formula, symmetry, method, heat of formation [eV atom⁻¹]
V2Mn4Al3C3, C2/c, DFT (r2SCAN), -0.30
Ta2Rh3Pt4, C2/m, DFT (r2SCAN), -0.61
Mg2Ag9Sn, P4/mmm, DFT (r2SCAN), -0.07
LaIn2Sb (lanthanum indium antimonide), No. 123, r²SCAN+rVV10, -0.69
Na2LuMoO4(PO4), No. 73, DFT (r2SCAN), -2.69
Pd-In-Sn compound Pd7InSn2, No. 139, DFT (r2SCAN), -0.46
Hg2PdNpO6, C2/m, r²SCAN+U, -1.43
Ni-Pd compound Ni7Pd5, No. 12, DFT (r2SCAN), 0.06
MgHf3Pd12, P4/mmm, DFT (r2SCAN), -0.80
Li2Mg2Rh2InGa, No. 115, DFT (r2SCAN), -0.51
Ca2Rh, I4/mmm, r²SCAN+rVV10, -0.28
KEuS2 (potassium europium sulfide), No. 166, r²SCAN+rVV10, -1.88
Ti-Fe-Al compound TiFeAl2, No. 216, DFT (r2SCAN), -0.30
Sr11Ca, P4/mmm, DFT (r2SCAN), 0.01
CaNi2Ir3, P6/mmm, DFT (r2SCAN), -0.21
Sc-Hf compound ScHf3, No. 25, DFT (r2SCAN), 0.00
Ca3Ir2C (calcium iridium carbide), No. 15, DFT (r2SCAN), -0.41
Ti-Ni-Ga compound Ti2NiGa2, No. 127, DFT (r2SCAN), -0.47
Sr-Rh-Zn compound Sr2Rh2Zn15, No. 166, DFT (r2SCAN), -0.26
K4N2Br3, No. 15, r²SCAN+rVV10, -1.34
Sc-Mg-Cu compound Sc3MgCu2, No. 123, DFT (r2SCAN), -0.20
Cs3Pb2CdCl9 (cesium lead cadmium chloride), No. 164, r²SCAN+rVV10, -1.83
NaTl3Ce2Se6 (sodium thallium cerium selenide), No. 12, r²SCAN+rVV10, -1.30
La5Ir2Ag, I4/mcm, DFT (r2SCAN), -0.57